Calculations on Zr5Pt3 intermetallic (space group P-4m2, No. 115) with SevenNet-0 (machine-learned potential) yield a volume of 19.2 Å³ per atom. Calculations on a (110) slab of indium gallium arsenide InGa2As3 (space group C222_1, No. 20) (film thickness 5.5 Å) with r2SCAN yield an ionization potential of 4.69 eV. With r²SCAN+rVV10, we obtain for BaTa2O6 (barium metatantalate) (space group P4/mmm, No. 123) a calculated widest gap near the Fermi level of 2.702 eV and a calculated gap between filled and empty levels of 2.702 eV. Experimentally, BaTa2O6 (orthorhombic) has a band gap of 4.1 eV. Calculations on Pb4SeTe2S (space group Cmmm, No. 65) with SevenNet-0 (machine-learned potential) yield a formation energy of -0.46 eV per atom. Calculations on a (010) slab of ordered Sn0.4Ge0.6Te (space group Cm, No. 8) (film thickness 4.3 Å) with PBEsol yield a surface energy of 0.28 J/m². With r2SCAN, we obtain for the (001) surface of MoInO4 (space group P21/c) (3.6 Å film) (remark: doubtful: it includes the strain energy of another functional's geometry) a surface energy of 0.80 J/m². Calculations on a neutral P antisite on the As site in Zr2NiAsP (space group P6_3/mmc, No. 194) (30 atoms per supercell, pure elements as reference) with PBEsol yield a formation energy of -0.67 eV. With r2SCAN, we obtain for a neutral Zn antisite on the Be site in beryllium cadmium zinc sulfide BeCdZn2S4 (space group R3m, No. 160) (32-atom supercell) a mean outward shift of the defect site's first shell of neighbours of 0.135 Å and a largest shift of a host atom of 0.156 Å. Calculations on substitutional Mg on the Au site in AuCu2SbS4 (space group I-42m, No. 121) (1 in every 4 substituted) with PET-OMat-S (machine-learned potential) yield a substitution energy of -2.58 eV. With PBEsol, we obtain for Te substituting for Se (next to 3 Cd and 1 Hg) in Cd2Hg2SSe3 (space group R3m) (1 in 12) a substitution energy of 0.43 eV. With LDA, we obtain for a neutral F-site vacancy (4-fold site) in PbCl2-type calcium difluoride (24-atom supercell) a net spin moment of the cell of 1 μB and a largest spin moment on one atom of 0.287 μB. With r2SCAN, we obtain for the (100) surface of W2B3 (space group Imm2) (12.1 Å film) a work function of 5.05 eV. With r2SCAN, we obtain for the manganese copper nitride Mn2Cu2N (space group P4/mmm, No. 123) a density of states within about 0.4 eV of the Fermi level of 0.482 states/eV per atom, a spin polarisation near the Fermi level of -61.26 %, a largest spin moment on one atom of 3.999 μB and an energy of mixing from Cu4N and Mn4N in the Pm-3m structure of 48.55 meV/atom. With BEEF-vdW, we obtain for a neutral La-site vacancy (next to 3 As, 1 Se and 2 Te) in La6As3TeSe2 (space group P-1, No. 2) (36-atom supercell) a density of states within about 0.4 eV of the Fermi level of 0.435 states/eV per atom. With SevenNet-0 (machine-learned potential), we obtain for the (100) surface of TaNb6Mo2 (space group C2/m) (9.7 Å film) a surface energy of 2.70 J/m². With PBEsol, we obtain for Ga3PtAg12 intermetallic (space group Im-3m, No. 229) a formation energy of -0.02 eV per atom. Calculations on a neutral Ta-site vacancy (site 1 of 2) in tantalum molybdenum chromium carbide Ta2Mo3CrC6 (space group P3m1, No. 156) (48-atom supercell) with HSE06 yield a density of states within about 0.4 eV of the Fermi level of 0.288 states/eV per atom. Calculations on Pd substituting for Ir in LiSr3IrO6 (space group R-3c) (1 in 4) with HSE06 (remark: doubtful) yield a net spin moment of the cell of 2.999 μB and a largest spin moment on one atom of 1.440 μB. Calculations on double perovskite MgNd2TiO6 with PBEsol yield a volume of 11.6 Å³ per atom. With HSE06, we obtain for a (100) slab of yttrium palladium germanide YPd2Ge2 (space group I4/mmm, No. 139) (film thickness 6.3 Å) (remark: doubtful: it includes the strain energy of another functional's geometry) a surface energy of 1.46 J/m². With rMS-RPBEl, we obtain for a (010) slab of silver indium hafnium sulfide AgInHfS3 (space group Cmcm, No. 63) (film thickness 22.5 Å) an ionization potential of 4.75 eV. Calculations on substitutional Te on the Cl site in NaCl (common salt) (space group Immm, No. 71) (1-in-16 doping, with +0.75% equibiaxial strain parallel to (110)) with LDA yield a net spin moment of the cell of 1 μB and a largest spin moment on one atom of 0.480 μB. Calculations on Ta5VCrGa intermetallic (space group Pmm2, No. 25) with r2SCAN (remark: doubtful) yield a density of 13.51 g/cm³, a mean distance to the nearest neighbour of 2.585 Å, a lattice constant a of 5.113 Å, a lattice constant b of 5.125 Å, a lattice constant c of 5.054 Å and a mean distance from V to its 14 nearest neighbours of 2.963 Å. With HSE06, we obtain for a neutral Na antisite on the Bi site in sodium scandium bismuth oxide NaSc2BiO6 (space group R3, No. 146) (40 atoms per supercell, pure elements as reference) (remark: doubtful: it includes the strain energy of another functional's geometry) a formation energy of 6.26 eV. Calculations on a (0001) slab of Co (cobalt metal) (space group P6/mmm, No. 191) (film thickness 8.0 Å) with PBEsol+DMFT yield a calculated band gap of 0.00 eV. When bulk Co (phase not stated) is measured, the band gap is 0 eV (a metal, no gap). Calculations on a neutral Pt antisite on the Se site (site 3 of 4) in titanium tin platinum selenide TiSnPt2Se8 (space group C2/m, No. 12) (24-atom supercell) with HSE12s yield a density of states within about 0.4 eV of the Fermi level of 0.184 states/eV per atom. Calculations on La4AsTe3 (space group I4/mmm) with PET-MAD-S 1.6 (machine-learned potential) yield an elastic constant C44 of 12.37 GPa and a Poisson's ratio (Hill average) of 0.309. With r2SCAN, we obtain for Ru substituting for Mg in Mg3N2 (space group Ia-3) (1 in 24) (remark: doubtful) a calculated widest gap near the Fermi level of 1.242 eV. When undoped Mg3N2 (anti-bixbyite, Ia-3) is measured, the band gap is 2.8 eV. Calculations on a (100) slab of V8Cr intermetallic (space group I4/mmm, No. 139) (film thickness 4.4 Å) with HSE03 yield a calculated band gap of 0.00 eV. Calculations on the (10-10) surface of YZrP2 (space group R-3m) (6.6 Å film) with r²SCAN+D3(BJ) yield a calculated band gap of 0.00 eV. With PBEsol, we obtain for substitutional As on the S site in silver copper gallium sulfide AgCu2GaS4 (space group I-42m, No. 121) (1 in every 16 substituted) a density of states within about 0.4 eV of the Fermi level of 0.554 states/eV per atom. Calculations on a (010) slab of La2PtGa intermetallic (space group P2_1/m, No. 11) (film thickness 10.8 Å) with SG4 (remark: doubtful: it includes the strain energy of another functional's geometry) yield a surface energy of 1.03 J/m².